Formula, Case, Theory, Remark, ΔEf (charge +2) [eV]
O-vacancy defect in amorphous InGaZnO4, "site average, EF at the conduction-band edge, referenced to ½O2", HSE06 (relaxed in HSE06), a learned potential made the glass; not checked against measurements, 3.31